Within DFT (r2SCAN), LiYTl2 (space group Fm-3m) is found to have a net magnetic moment of 0.00 μB per atom.
Within rev-vdW-DF2, beryllium bromide (space group P42/nmc) is found to have a net magnetic moment of 0.00 μB per atom.
Within DFT (r2SCAN), lithium nitridoferrate(II) (space group Immm) is found to have a net magnetic moment of 0.57 μB per atom.
Within r2SCAN+rVV10, LiCuTeI6 (space group R3) is found to have a net magnetic moment of 0.00 μB per atom.
ThPd5 (space group P6/mmm) was studied in DFT (r2SCAN), where its net magnetic moment equals 0.00 μB per atom.
Within DFT (r2SCAN), TlPo (space group Fm-3m) is found to have a net magnetic moment of 0.00 μB per atom.
Ba4Pd3Si5 (space group P-6m2) was studied in DFT (r2SCAN), where its net magnetic moment equals 0.00 μB per atom.
Within DFT (r2SCAN), CuZn2AlS4 (space group I-42m) is found to have a net magnetic moment of 0.00 μB per atom.
Within r2SCAN+rVV10, HfZrSe3S3 (space group Pm) is found to have a net magnetic moment of 0.00 μB per atom.
Within DFT (PBEsol), La3Ga (space group Pm-3m) is found to have a net magnetic moment of 0.00 μB per atom.
Within DFT (r2SCAN), SnMoO4 (space group I41/a) is found to have a net magnetic moment of 0.00 μB per atom.
Within DFT (r2SCAN), Os2BeSi (space group Fm-3m) is found to have a net magnetic moment of 0.00 μB per atom.
Within r2SCAN+rVV10, H4BN (space group Amm2) is found to have a net magnetic moment of 0.00 μB per atom.
Within r2SCAN+rVV10, zirconium nitride bromide (space group P4/mmm) is found to have a net magnetic moment of 0.00 μB per atom.
Within r2SCAN+rVV10, LiZr2Pt3As3 (space group Imm2) is found to have a net magnetic moment of 0.00 μB per atom.
Within r2SCAN+D4, bismuth chloride (space group P-31c) is found to have a net magnetic moment of 0.00 μB per atom.
Within optB86b-vdW, BiIrBr6 (space group R3) is found to have a net magnetic moment of 0.00 μB per atom.
Within DFT (r2SCAN), Na2SnI4 (space group Fmmm) is found to have a net magnetic moment of 0.00 μB per atom.
YPd2Tl (space group Fm-3m) was studied in DFT (r2SCAN), where its net magnetic moment equals 0.00 μB per atom.
Heusler TiMnCo2 (space group Fm-3m) was studied in DFT (r2SCAN), where its net magnetic moment equals 1.25 μB per atom.
MoO2F2·H2O (space group P21/m) was studied in DFT (r2SCAN), where its net magnetic moment equals 0.00 μB per atom.
Within DFT (r2SCAN), AgP6I (space group P-1) is found to have a net magnetic moment of 0.00 μB per atom.
Within DFT (r2SCAN), Rb3PSe4 (space group R3c) is found to have a net magnetic moment of 0.00 μB per atom.
lanthanum (space group R-3m) was studied in DFT (LDA), where its net magnetic moment equals 0.00 μB per atom.
ordered Na0.5Li0.5Cl (space group Pmc21) was studied in r2SCAN+rVV10, where its net magnetic moment equals 0.00 μB per atom.
Within r2SCAN+rVV10, tungsten oxytrichloride (space group Imm2) is found to have a net magnetic moment of 0.00 μB per atom.
Within vdW-DF3-opt2, NaLiO (space group P4/nmm) is found to have a net magnetic moment of 0.00 μB per atom.
K2ZnSnSe4 (space group I-4) was studied in r2SCAN+rVV10, where its net magnetic moment equals 0.00 μB per atom.
Li2CeN2 (space group P-3m1) was studied in r2SCAN+rVV10, where its net magnetic moment equals 0.00 μB per atom.
Within DFT (PBEsol), Mg3Pd4Ga (space group Im-3m) is found to have a net magnetic moment of 0.00 μB per atom.
CsClF4 (space group Cmmm) was studied in hybrid DFT (HSE06), where its net magnetic moment equals 0.00 μB per atom.
Na2TlSbS3 (space group P213) was studied in r2SCAN+rVV10, where its net magnetic moment equals 0.00 μB per atom.